Calculated properties

zinc-blende gallium arsenide, Hf_{Ga} defect, lowest formation energy configuration for each q
functional: HSE06 hybrid DFT
remark: a charge isn't stable at this strain
(+1/0) charge transition level above the VBM at +1.5% hydrostatic volume change: 1.290 eV
thermodynamic transition level +1/0 above the valence band edge for +2% biaxial strain on (001), in the most stable defect orientation: 1.096 eV
CTL (+1/0) from the valence band edge at +1% strain, [110] uniaxial loading, most favourable orientation: 1.242 eV

cubic Cu2O (cuprous oxide) in Pn-3m, (H_{i} + Na_{Cu}) complex, lowest formation energy configuration for each q
functional: HSE06 hybrid DFT
remark: the supercell may bias an open shell's anisotropy; not checked against measurements
(+1/0) charge transition level above the VBM at +1.5% hydrostatic volume change: 0.954 eV
thermodynamic transition level +1/0 above the valence band edge for -2% biaxial strain on (001), in the most stable defect orientation: 0.861 eV
thermodynamic transition level +1/0 above the valence band edge for +2% biaxial strain on (001), in the most stable defect orientation: 0.876 eV
CTL (+1/0) from the valence band edge at -1% strain, [110] uniaxial loading, most favourable orientation: 0.896 eV
CTL (+1/0) from the valence band edge at +1% strain, [110] uniaxial loading, most favourable orientation: 0.933 eV